First-principles data

ωB97M-V with measured sublimation enthalpies predicts that the reaction Ru(acac)3(g) + 2 AlH3(N(CH3)3)(g) → Ru(s) + 2 AlH2(acac)(g) + Hacac(g) + 2 N(CH3)3(g) + 1/2 H2(g) (Hacac: acetylacetone (enol), acac: acetylacetonate) (remark: this method missed its lab check) has a reaction enthalpy at 298 K of -3.61 eV.
PBE0-D3(BJ) gives the gas-phase reaction Sn(NEtMe)4 → Sn(NHMe)(NEtMe)3 + C2H4 (remark: not checked against measurements) an activation enthalpy at 298 K (one step) of 251.8 kJ/mol and an activation entropy at 298 K and 1 bar (one step) of 2 J/(mol K).
LAK on r2SCAN geometries predicts that an O atom (bonded to 4 In; 3.24 Å from the defect) at an O vacancy holding one H (charge -1; as H on metal; the missing O was bonded to 3 In; nearest metals In at 2.1 Å, In at 2.2 Å, In at 2.3 Å, In at 2.6 Å and In at 3.6 Å) in a-In–Ga–Zn–O with cation ratio In:Ga:Zn = 10:1:1 (remark: such values missed their lab check; a learned potential made the glass; it may ionize in a larger cell; metals trap two of the electrons, and in HSE06 such forms are almost never as stable as charge +1) has a quadrupole coupling C_Q of ¹⁷O of -2.51 MHz.
RPBE//rev-vdW-DF2 gives AlH2(EtCp) adsorbed on Al/Co-terminated CoAl(110) (remark: the same calculation in rev-vdW-DF2 missed its lab check on binding energies; some starts fell apart, so it may be short-lived) a harmonic free energy of adsorption at 10 Pa (200 °C) of -0.42 eV, a harmonic free energy of adsorption at 10 Pa (300 °C) of -0.10 eV and a harmonic free energy of adsorption at 10 Pa (400 °C) of 0.23 eV.
r2SCAN ΔSCF on r2SCAN+rVV10 geometries gives a C atom (in C9H24HfN3; bonded to 3 H and N; one of 3 alike) of the adsorbed product of the step N-H* + Hf(NEtMe)4 → N-Hf(NEtMe)3* + HNEtMe on AlN(10-10) fully covered with Al-NH2 and N-H groups (one NH2 per top Al, one H per top N) (areal coverage of 1.08 per square nanometer) (remark: its lab check passed, but had no case like this; the product may have lower forms) a core-level C 1s binding energy (from the vacuum level of the adsorbate-free surface, calibrated to one measured line) of 289.24 eV.
vdW-DF2 gives HCHO adsorbed on bare W(110) (coverage 0.88 per nm², intact) a shortest bond from adsorbate O to surface W of 2.13 Å.
PBE0-D3(BJ)//ωB97X-D3(BJ) gives the gas-phase dissociative electron attachment e⁻ + In(vinyl)3 → In(vinyl)2 + C2H3⁻ (remark: not checked against measurements) a thermochemical threshold energy at 0 K of 2.45 eV.
HSE06 on r2SCAN geometries gives the Frank partial of interstitial type in ZnTe in F-43m (Burgers vector 1/3⟨111⟩, line along ⟨110⟩, fault plane (111), lowest core structure found, dipole array with cores 22 Å apart) (remark: this method missed its lab check) a highest filled level above the bulk valence band (over both cores, with a bulk gap of 2.24 eV) of 0.48 eV and a lowest empty level above the bulk valence band (over both cores, with a bulk gap of 2.24 eV) of 1.79 eV.
RPBE//r2SCAN+rVV10 gives the reaction Si2H6(g) → SiH3* + SiH3* (dissociative adsorption) at two bonded surface atoms (bare Ge and bare Ge) on otherwise H-passivated Si(110) surface (in-plane supercell area 1.25 nm²) (remark: r2SCAN+rVV10 missed its lab check on barriers) an activation barrier (from the adsorbed state) of 0.94 eV, a transition-state energy (relative to the separated reactants) of 1.18 eV, a reverse barrier of 2.09 eV and an overall barrier (largest rise from any state to a later one) of 1.18 eV.
GGA-PBEsol predicts that aluminum(III) oxide in R-3c (corundum structure, uniaxial tension along [10-1-1], all other stress components relaxed) (remark: not checked against measurements) has an engineering tensile strain at the peak stress of 10 %.
HSE06 on r2SCAN geometries gives an O atom (bonded to 1 Ga and 2 Zn at 1.90 to 1.94 Å) in a-In–Ga–Zn–O with cation ratio In:Ga:Zn = 4:2:3 (quenched structure 6, no defects) (remark: such values missed their lab check; a learned potential made the glass) a quadrupole coupling C_Q of ¹⁷O of 3.51 MHz.
r2SCAN+rVV10 predicts that a perovskite cell of 8 CaTiO3 units with co-substitution of 1 Ti by Mg and 2 Ca by La (most stable configuration found, fully relaxed cell, P1 symmetry) (remark: not checked against measurements) has a share of O in the valence band edge of 0.94 and a share of Ti in the conduction band edge of 0.94.